First-principles data

r²SCAN+rVV10 predicts that ZrCuKTe₂S (Cmcm, #63) has a plasma frequency of 0.44 eV, a rms Fermi velocity of 3.01 ×10⁵ m/s, a resistivity times mean free path of 866 ×10⁻¹⁶ Ω m², a lowest plasma frequency of 0.14 eV, a highest plasma frequency of 0.73 eV and a resistivity times mean free path along best axis of 334 ×10⁻¹⁶ Ω m². r²SCAN gives Th₆C₃N₂H (C2/m, #12) a plasma frequency of 3.62 eV, a rms Fermi velocity of 4.72 ×10⁵ m/s, a resistivity times mean free path of 18.7 ×10⁻¹⁶ Ω m², a lowest plasma frequency of 3.35 eV, a highest plasma frequency of 3.88 eV and a resistivity times mean free path along best axis of 17.2 ×10⁻¹⁶ Ω m². r²SCAN gives Al₅Zn₄ (I4/mmm, #139) a plasma frequency of 10.93 eV, a rms Fermi velocity of 14.8 ×10⁵ m/s, a resistivity times mean free path of 6.43 ×10⁻¹⁶ Ω m², a lowest plasma frequency of 10.75 eV, a highest plasma frequency of 11.29 eV and a resistivity times mean free path along best axis of 6.01 ×10⁻¹⁶ Ω m². r²SCAN predicts that Y6C2PTe3 (C2/m) has a plasma frequency of 2.48 eV, a rms Fermi velocity of 4.71 ×10⁵ m/s, a resistivity times mean free path of 40.1 ×10⁻¹⁶ Ω m², a lowest plasma frequency of 1.80 eV, a highest plasma frequency of 2.76 eV and a resistivity times mean free path along best axis of 33.0 ×10⁻¹⁶ Ω m². r²SCAN gives Ir₄Mg₇Ca₃ (C2/m, #12) a plasma frequency of 2.85 eV, a rms Fermi velocity of 4.73 ×10⁵ m/s, a resistivity times mean free path of 31.3 ×10⁻¹⁶ Ω m², a lowest plasma frequency of 2.60 eV, a highest plasma frequency of 2.99 eV and a resistivity times mean free path along best axis of 27.7 ×10⁻¹⁶ Ω m². r²SCAN predicts that Zn₂Cu₃La₂ (C2/m, #12) has a plasma frequency of 3.33 eV, a rms Fermi velocity of 3.56 ×10⁵ m/s, a resistivity times mean free path of 17.2 ×10⁻¹⁶ Ω m², a lowest plasma frequency of 2.72 eV, a highest plasma frequency of 4.01 eV and a resistivity times mean free path along best axis of 13.0 ×10⁻¹⁶ Ω m². r²SCAN gives Au₄Cu₅Pt (P4/mmm, #123) a plasma frequency of 7.22 eV, a rms Fermi velocity of 9.90 ×10⁵ m/s, a resistivity times mean free path of 9.72 ×10⁻¹⁶ Ω m², a lowest plasma frequency of 7.13 eV, a highest plasma frequency of 7.26 eV and a resistivity times mean free path along best axis of 8.97 ×10⁻¹⁶ Ω m². r²SCAN predicts that SnGa₃Ir₄Sr₂ (P4̄m2, #115) has a plasma frequency of 4.16 eV, a rms Fermi velocity of 5.70 ×10⁵ m/s, a resistivity times mean free path of 16.6 ×10⁻¹⁶ Ω m², a lowest plasma frequency of 2.79 eV, a highest plasma frequency of 4.69 eV and a resistivity times mean free path along best axis of 13.1 ×10⁻¹⁶ Ω m². r²SCAN predicts that Au₃Sr₂Ge (Pmm2, #25) has a plasma frequency of 4.13 eV, a rms Fermi velocity of 6.86 ×10⁵ m/s, a resistivity times mean free path of 20.8 ×10⁻¹⁶ Ω m², a lowest plasma frequency of 3.82 eV, a highest plasma frequency of 4.34 eV and a resistivity times mean free path along best axis of 18.7 ×10⁻¹⁶ Ω m². r²SCAN predicts that IrNi₂Mn (I4̄m2, #119) has a plasma frequency of 3.45 eV, a rms Fermi velocity of 2.83 ×10⁵ m/s, a resistivity times mean free path of 12.8 ×10⁻¹⁶ Ω m², a lowest plasma frequency of 2.65 eV, a highest plasma frequency of 3.78 eV and a resistivity times mean free path along best axis of 11.0 ×10⁻¹⁶ Ω m². r²SCAN gives MgBa₂SbO₆ (R3̄m, #166) a plasma frequency of 1.14 eV, a rms Fermi velocity of 1.26 ×10⁵ m/s, a resistivity times mean free path of 49.9 ×10⁻¹⁶ Ω m², a lowest plasma frequency of 0.71 eV, a highest plasma frequency of 1.30 eV and a resistivity times mean free path along best axis of 38.8 ×10⁻¹⁶ Ω m². r²SCAN gives Ga₉Co₄La₁₁ (Cmmm, #65) a plasma frequency of 2.32 eV, a rms Fermi velocity of 2.73 ×10⁵ m/s, a resistivity times mean free path of 27.3 ×10⁻¹⁶ Ω m², a lowest plasma frequency of 1.51 eV, a highest plasma frequency of 3.22 eV and a resistivity times mean free path along best axis of 15.5 ×10⁻¹⁶ Ω m².